Calculated properties

compound  symmetry  system  method  remark  result
amorphous In-Ga-Zn oxide (In:Ga:Zn = 2:1:3)  -  O atom (neighbours Zn at 1.90 Å (which has 4 O), Ga at 1.92 Å (4 O), Zn at 1.96 Å (4 O), In at 2.27 Å (6 O); 2.8 Å from the defect) at an O vacancy (charge +2; the missing O was bonded to 2 In and 1 Zn; nearest metals Zn at 2.4 Å, Zn at 2.6 Å, In at 2.7 Å, In at 3.0 Å and In at 3.1 Å)  LAK on r2SCAN geometries  such values missed their lab check; a learned potential made the glass  ¹⁷O quadrupolar coupling constant C_Q -2.00 MHz; quadrupolar asymmetry parameter ηQ 0.78
CoAl  Pm-3m  interstitial P, most stable site, P taken from PH3 with release of H2  RPBE on rescaled r2SCAN geometries  not checked against measurements; run without spin, though r2SCAN would give the crystal moments; the small cell strains the interstitial, raising its energy  energy of solution ΔE_sol (ZPE not included) 5.35 eV; solution energy including r2SCAN zero-point energy 5.21 eV
N₂H₄(ads) on surface-fluorinated monoclinic-phase ZrO₂(-111) with 18.0 F per 100 Å²  -  molecular adsorption, coverage 0.75 nm⁻²  r2SCAN+rVV10  not checked against measurements; the surface is metastable, as it has a lower form; a bond of the surface opens  adsorption energy, defined as E(adsorbate/surface) − E(surface) − E(free adsorbate) -1.52 eV
bare Ru(0001)  -  ordered monolayer of the phosphonic acid C18H39O3P (R-PO(OH)2 → RPO3H* + ½ H2, R = octadecyl), 3.17 molecules per nm², 1 per cell  r2SCAN+rVV10 on rev-vdW-DF2 geometries  not checked against measurements  reaction energy per molecule relative to the uncoated surface and gas-phase molecules (negative = favorable) -3.73 eV; bare-substrate work function 5.16 eV
clean InAs(110) surface  -  reaction SbH3(g) → SbH2* + H* (dissociative adsorption; SbH2 goes to the In atom and H to the As atom) at two bonded surface atoms (bare In and bare As), lateral cell area of 1.57 nm²  RPBE//r2SCAN+rVV10  r2SCAN+rVV10 missed its lab check on barriers  activation barrier relative to the adsorbed state 0.98 eV; ETS − E(separated reactants) 0.95 eV; barrier for the reverse reaction 0.91 eV
quartz-type GeO₂  -  B atom occupying a Ge lattice site (B_Ge), M_tot = 2 μ_B at q = +1, M_tot = 1 μ_B at q = 0, metastable state at q = 0  DFT (r2SCAN)  the same atoms are lower as another defect; from an extrapolated curve; such values missed their lab check  relaxation energy in charge state +1, from the equilibrium geometry of charge state 0 0.76 eV; mean number of phonons emitted (Huang–Rhys factor) on relaxing in charge state +1 from the charge 0 geometry 30
reaction AlH(CH3)2* → Al(CH3)2* + H* on Al-terminated γ-TiAl(110) precovered with 10.2 CH3 per nm²  -  lateral cell area: 1.37 nm²  r2SCAN+rVV10//rev-vdW-DF2  this method puts whole depositions too far uphill; the surface itself rearranges; an adsorbed state may be short-lived; it may split as it lands; a bond is so stretched that an adsorbate may be little more than its pieces; the layer rearranges into a higher form than its reference, and a lower one may exist; the layer rearranges into a lower form than its reference; the layer has a lower arrangement that the search missed; may include a further rebuilding of the surface; the slab's lower magnetic state isn't used  surface reaction energy ΔE, each adsorbate in its own cell -0.50 eV
C dangling bond (backed by three Si, a C adatom over a second-layer C) with added OH near the interface of SiO2 on the polar faces of 4H-SiC  -  0.4 Å into the amorphous SiO₂ from interface 1, the Si face (0001) of 4H-SiC against SiO₂  DFT (r2SCAN)  one site in one model; the site was built around H, so may be tight; a lower structure may be missing; its depth differs with its charge; not checked against measurements  passivation reaction energy (negative if exothermic) exchanging atoms with O2 molecules and H2 molecules (Fermi level at mid-gap of 4H-SiC) -2.96 eV; passivation energy ΔE_pass with H₂O as precursor and 1/2 H₂ as by-product (negative = exothermic), EF at midgap of 4H-SiC -0.48 eV
amorphous In-Ga-Zn-O (In:Ga:Zn = 2:1:1)  -  In atom (neighbours O at 2.07, 2.10, 2.12, 2.21 and 2.22 Å; nearest metal Zn at 3.15 Å), pristine, quenched model 8  r2SCAN ΔSCF  not checked against measurements; a learned potential made the glass  In 3d XPS binding energy shift vs. the mean over In atoms in the defect-free film -0.09 eV
Hf/C co-substituted B1-Al₀.₆₇Sc₀.₃₃N (Hf on 2.08% of cation sites, C on 2.08% of anion sites)  -  σ = 0, single SQS configuration, Al₃₁Sc₁₆HfCN₄₇  r2SCAN+rVV10  not checked against measurements  a 4.231 Å
Mg at the Hf site in amorphous HfO₂ and amorphous SiO₂ between TiN(001) electrodes with 1.7 additional O per nm²  -  2.5 Å from the outermost electrode plane at interface 1 (with a-HfO₂), site bonded to 1 N and 6 O, 8.6×10¹³ cm⁻²  DFT-PBEsol  one site in one model; only its sign was checked against measurements  electron barrier shift (positive for an increase in effective work function) 0.26 eV
amorphous Al₂O₃ with a surface OH density of 7.2 nm⁻²  -  C atom (bonded to O and 2 C; one of 2 alike) of intact adsorbed 2,2,6,6-tetramethyl-3,5-heptanedione (enol), at a coverage of 0.45/nm²  PBEsol ΔSCF on r2SCAN+rVV10 geometries  not checked against measurements; one small patch, and a learned potential made the glass; the surface is metastable, as it has a lower form; less sure, as electrons probably drifted into a level that the hole pulls down  core-level C 1s binding-energy shift (relative to C bonded to O and 2 C in gaseous Hthd, a mean over 2 such atoms) 0.28 eV
amorphous In-Zn oxide (In:Zn = 5:1)  -  O atom (bonded to 3 In and 2 Zn; 2.85 Å from the defect) at interstitial H (charge -1; as H on metal; nearest metals In at 1.8 Å, In at 1.9 Å, Zn at 2.2 Å, Zn at 3.5 Å and In at 3.5 Å)  HSE06 on r2SCAN geometries  such values missed their lab check; a learned potential made the glass; usually not the lowest form at this charge  ¹⁷O quadrupolar coupling constant C_Q 1.55 MHz
Ge–Ge scission by HF in aqueous media (germanium modeled as the GeH₂(GeH₃)–GeH₃ cluster)  -  with 1 more explicit water and 1 M etchant, direct path bypassing any adduct  ωB97M-V/C-PCM//B3LYP-D4  this method missed its lab check  Gibbs free energy of the reactant complex relative to the separated reactants at 25 °C 36.8 kJ/mol; relative free energy of the transition state with respect to the separated reactants, Ge-F forms, Ge-Ge breaks and H transfers, 25 °C 226.5 kJ/mol; ΔG(separated reactants → product complex) at 25 °C 39.1 kJ/mol
rutile SnO2  P42/mnm  Al on Sn's site next to N on O's site, charge -1, spin 1/2, about C2v symmetry, nucleus: O with 3 Sn at 2.05 to 2.07 Å, 3.22 Å from the atom with the most spin, mean of 2 alike  PBEsol on HSE06 geometries  -  ¹⁷O hyperfine coupling (Axx + Ayy + Azz)/3 2.60 MHz; axial component of the ¹⁷O hyperfine tensor, (A∥ − A_iso)/2 0.29 MHz; nuclear quadrupole coupling constant of ¹⁷O 6.23 MHz; spin-up minus spin-down electron count in the atom's Voronoi cell -0.004 electrons
Si vacancy with added H near the interface of pseudomorphic Si0.75Ge0.25 on Si(001)  -  distance from interface 1 into the Si: 3.4 Å  HISS  one site in one model; the same calculation in HSE06 missed its lab check  thermodynamic charge transition level ε(0/-1) referenced to the Si₀.₇₅Ge₀.₂₅ valence band maximum 0.86 eV